{"formula": "a-Al2O3 slab with 7.2 surface OH per nm²", "case": "reaction O-H* + HfCl4 → O-HfCl3* + HCl, 10 Pa gas pressure, 1.11 nm² cell", "xc": "transition-state theory on ωB97M-V//r2SCAN+rVV10", "remark": "r2SCAN+rVV10 missed its lab check on sticking probabilities; includes a surface proton's move; one patch of a glass that a learned potential made; other bonds change too; the saddle may be that of another motion; the slab has a lower form", "log10 of the net rate per site in s⁻¹ at 150 °C, for this reaction in the absence of competing ones": 3.6, "log10 of the net rate per site in s⁻¹ at 250 °C, for this reaction in the absence of competing ones": 4.1, "log10 of the net rate per site in s⁻¹ at 350 °C, for this reaction in the absence of competing ones": 4.1, "log10 of the net rate per site in s⁻¹ at 450 °C, for this reaction in the absence of competing ones": 4.0}
{"formula": "amorphous HfO2 with 6.7 OH per nm²", "case": "reaction O-H* + Hf(NMe2)4 → O-Hf(NMe2)3* + HNMe2 (Hf(NMe2)4 = tetrakis(dimethylamido)hafnium) at a full inhibitor layer of bis(dimethylamino)dimethylsilane (bound by SiMe2(NMe2)2 + H* → SiC4H12N* + C2H7N; 1.7 per nm²), less one molecule per cell,, 1.19 nm² cell, gas at 10 Pa", "xc": "transition-state theory on ωB97M-V//r2SCAN+rVV10", "remark": "not checked against measurements; one patch of a glass that a learned potential made; other bonds change too; with estimated vibrations", "log10 of the net rate per site in s⁻¹ at 150 °C, for this reaction in the absence of competing ones": 4.1, "log10 of the net rate per site in s⁻¹ at 250 °C, for this reaction in the absence of competing ones": 4.1, "log10 of the net rate per site in s⁻¹ at 350 °C, for this reaction in the absence of competing ones": 4.0}
{"formula": "a-SiO2 slab with 4.1 surface OH per nm²", "case": "reaction GeH4 → GeH3* + H* (with the H going to the surface's O, opening one of the surface's Si-O bonds), 10 Pa gas pressure, 1.45 nm² cell", "xc": "transition-state theory on r2SCAN+rVV10", "remark": "this method missed its lab check on sticking probabilities; one patch of a glass that a learned potential made; the product can fall back, so it assumes a further step that takes 1 s; the reference surface relaxed to a lower form; the slab has a lower form; with estimated vibrations", "log10 of the net rate per site in s⁻¹ at 150 °C, for this reaction in the absence of competing ones": -23.7, "log10 of the net rate per site in s⁻¹ at 250 °C, for this reaction in the absence of competing ones": -19.0, "log10 of the net rate per site in s⁻¹ at 350 °C, for this reaction in the absence of competing ones": -16.7, "log10 of the net rate per site in s⁻¹ at 450 °C, for this reaction in the absence of competing ones": -16.1}
{"formula": "bare Mo(110)", "case": "reaction MoO2Cl2 → MoO2Cl* + Cl* at a full inhibitor layer of pivalic acid (bound by tBuCOOH → C5H9O* + O* + ½ H2; 2.6 per nm²), 1.54 nm² cell, gas at 10 Pa", "xc": "transition-state theory on r2SCAN+rVV10", "remark": "not checked against measurements; from a constrained structure, not a true saddle; the product can fall back, so it assumes a further step that takes 1 s; the top may be a constrained point on the way into the layer; with estimated vibrations", "log10 of the net rate per site in s⁻¹ at 250 °C, for this reaction in the absence of competing ones": -1.5, "log10 of the net rate per site in s⁻¹ at 400 °C, for this reaction in the absence of competing ones": -4.3, "log10 of the net rate per site in s⁻¹ at 550 °C, for this reaction in the absence of competing ones": -6.1}
{"formula": "clean Ru(0001) surface", "case": "reaction Hf(NMe2)4 → Hf(NMe2)3* + NMe2* (Hf(NMe2)4 = tetrakis(dimethylamido)hafnium) at a full inhibitor layer of butylamine (bound by BuNH2 → C4H10N* + ½ H2; 2.5 per nm²), 10 Pa gas pressure, 1.57 nm² cell", "xc": "transition-state theory on rev-vdW-DF2//r2SCAN+rVV10", "remark": "not checked against measurements; from a constrained structure, not a true saddle; the final products' energy is unknown; the inhibitors move aside, over an unknown barrier; with estimated vibrations", "log10 of the net rate per site in s⁻¹ at 150 °C, for this reaction in the absence of competing ones": -29.6, "log10 of the net rate per site in s⁻¹ at 250 °C, for this reaction in the absence of competing ones": -25.2, "log10 of the net rate per site in s⁻¹ at 350 °C, for this reaction in the absence of competing ones": -22.2}
{"formula": "clean (100) surface of TiN", "case": "reaction MoCl5 → MoCl4* + Cl* at a full inhibitor layer of aniline (bound by aniline → C6H6N* + ½ H2; 4.5 per nm²), less one molecule per cell,, 10 Pa gas pressure, 1.78 nm² cell", "xc": "transition-state theory on rev-vdW-DF2//r2SCAN+rVV10", "remark": "not checked against measurements; from a constrained structure, not a true saddle; the adsorbed precursor is ionized, so this holds only at about one per cell; the top may be a constrained point on the way into the layer; with estimated vibrations", "log10 of the net rate per site in s⁻¹ at 250 °C, for this reaction in the absence of competing ones": 4.1, "log10 of the net rate per site in s⁻¹ at 400 °C, for this reaction in the absence of competing ones": 3.9, "log10 of the net rate per site in s⁻¹ at 550 °C, for this reaction in the absence of competing ones": 3.3}
{"formula": "amorphous Si3N4 with 4.3×10¹⁴ cm⁻² NH2 and 4.3×10¹⁴ cm⁻² NH", "case": "reaction N-H* + Ru(C6H6)(chd) → N-Ru(C6H6)(chd·H)* (Ru(C6H6)(chd) = (benzene)(1,3-cyclohexadiene)ruthenium) at a full inhibitor layer of acetylacetone (enol) (bound by Hacac + NH2* → C5H7O2* + NH3; 3.4 per nm²), 10 Pa gas pressure, 1.16 nm² cell", "xc": "transition-state theory on rev-vdW-DF2//r2SCAN+rVV10", "remark": "not checked against measurements; from a constrained structure, not a true saddle; its edge-sharing tetrahedra may be unusually reactive; one patch of a glass that a learned potential made; the final products' energy is unknown; the slab has a lower form; with estimated vibrations", "log10 of the net rate per site in s⁻¹ at 150 °C, for this reaction in the absence of competing ones": -67.9, "log10 of the net rate per site in s⁻¹ at 250 °C, for this reaction in the absence of competing ones": -55.1, "log10 of the net rate per site in s⁻¹ at 350 °C, for this reaction in the absence of competing ones": -46.3}
{"formula": "clean W(110) surface", "case": "reaction [CH3O3S]* + Hf(NMe2)4 → NMe2* + [CH3O3S]Hf(NMe2)3* (Hf(NMe2)4 = tetrakis(dimethylamido)hafnium) at a full inhibitor layer of methanesulfonic acid (bound by MeSO3H → CH3SO3* + ½ H2; 6.1 per nm²), 10 Pa gas pressure, 1.48 nm² cell", "xc": "transition-state theory on optB88-vdW//r2SCAN+rVV10", "remark": "not checked against measurements; an inhibitor lifts off the surface, over an unknown barrier; from a constrained structure, not a true saddle; includes a rearrangement of the surface; the final products' energy is unknown; with estimated vibrations", "log10 of the net rate per site in s⁻¹ at 150 °C, for this reaction in the absence of competing ones": -77.3, "log10 of the net rate per site in s⁻¹ at 250 °C, for this reaction in the absence of competing ones": -63.8, "log10 of the net rate per site in s⁻¹ at 350 °C, for this reaction in the absence of competing ones": -54.6}
{"formula": "amorphous WO3 with 4.1 OH per nm² (a model of tungsten's native oxide)", "case": "reaction O-H* + HfCp(NMe2)3 → O-Hf(C5H5)(NMe2)2* + HNMe2 (HfCp(NMe2)3 = (cyclopentadienyl)tris(dimethylamido)hafnium), 1.46 nm² cell, gas at 10 Pa", "xc": "transition-state theory on HSE06-D3(BJ)//r2SCAN+rVV10", "remark": "r2SCAN+rVV10 missed its lab check on sticking probabilities; an upper limit; no saddle was found; one patch of a glass that a learned potential made", "log10 of the net rate per site in s⁻¹ at 150 °C, for this reaction in the absence of competing ones": 4.1, "log10 of the net rate per site in s⁻¹ at 250 °C, for this reaction in the absence of competing ones": 4.1, "log10 of the net rate per site in s⁻¹ at 350 °C, for this reaction in the absence of competing ones": 4.0, "log10 of the net rate per site in s⁻¹ at 450 °C, for this reaction in the absence of competing ones": 4.0}
{"formula": "amorphous MoO3 with 4.1 × 10¹⁴ OH/cm² (model of Mo native oxide)", "case": "reaction O-[C3H9Si]* + HfCl4 → O-HfCl3* + [C3H9Si]Cl at a full inhibitor layer of (dimethylamino)trimethylsilane (bound by SiMe3(NMe2) + H* → SiC3H9* + C2H7N; 2.7 per nm²), less one molecule per cell,, 10 Pa gas pressure, 1.46 nm² cell", "xc": "transition-state theory on r2SCAN+rVV10", "remark": "not checked against measurements; one patch of a glass that a learned potential made; with estimated vibrations", "log10 of the net rate per site in s⁻¹ at 150 °C, for this reaction in the absence of competing ones": -9.3, "log10 of the net rate per site in s⁻¹ at 250 °C, for this reaction in the absence of competing ones": -7.0, "log10 of the net rate per site in s⁻¹ at 350 °C, for this reaction in the absence of competing ones": -5.9}
{"formula": "clean p(2×2)-reconstructed Si(100) surface with asymmetric dimers", "case": "reaction Ge2H6 → GeH2(GeH3)* + H*, 10 Pa gas pressure, 1.18 nm² cell", "xc": "transition-state theory on HSE06-D3(BJ)//r2SCAN+rVV10", "remark": "r2SCAN+rVV10 missed its lab check on sticking probabilities; a lower path may exist; with estimated vibrations", "log10 of the net rate per site in s⁻¹ at 150 °C, for this reaction in the absence of competing ones": 4.3, "log10 of the net rate per site in s⁻¹ at 250 °C, for this reaction in the absence of competing ones": 4.3, "log10 of the net rate per site in s⁻¹ at 350 °C, for this reaction in the absence of competing ones": 4.2, "log10 of the net rate per site in s⁻¹ at 450 °C, for this reaction in the absence of competing ones": 4.2}
{"formula": "clean Cu(111) surface", "case": "reaction Ru(tmm)(CO)3 → Ru(tmm)(CO)2* + CO* (Ru(tmm)(CO)3 = tricarbonyl(trimethylenemethane)ruthenium) at a full inhibitor layer of pyridine (bound by pyridine → C5H4N* + ½ H2; 4.7 per nm²), less one molecule per cell,, 10 Pa gas pressure, 1.48 nm² cell", "xc": "transition-state theory on rev-vdW-DF2//r2SCAN+rVV10", "remark": "not checked against measurements; an unconfirmed saddle; the inhibitors move aside, over an unknown barrier; the product can fall back, so it assumes a further step that takes 1 s; with estimated vibrations", "log10 of the net rate per site in s⁻¹ at 150 °C, for this reaction in the absence of competing ones": -29.4, "log10 of the net rate per site in s⁻¹ at 250 °C, for this reaction in the absence of competing ones": -26.3, "log10 of the net rate per site in s⁻¹ at 350 °C, for this reaction in the absence of competing ones": -24.2}
{"formula": "a-Ta2O5 slab with 4.7 surface OH per nm²", "case": "reaction Mo(cht)(CO)3 → Mo(cht)(CO)2* + CO (Mo(cht)(CO)3 = tricarbonyl(cycloheptatriene)molybdenum), 10 Pa gas pressure, 1.27 nm² cell", "xc": "transition-state theory on optB88-vdW//r2SCAN+rVV10", "remark": "r2SCAN+rVV10 missed its lab check on sticking probabilities; one patch of a glass that a learned potential made; other bonds change too; the slab has a lower form", "log10 of the net rate per site in s⁻¹ at 150 °C, for this reaction in the absence of competing ones": -6.8, "log10 of the net rate per site in s⁻¹ at 250 °C, for this reaction in the absence of competing ones": -4.1, "log10 of the net rate per site in s⁻¹ at 350 °C, for this reaction in the absence of competing ones": -3.8, "log10 of the net rate per site in s⁻¹ at 450 °C, for this reaction in the absence of competing ones": -3.6}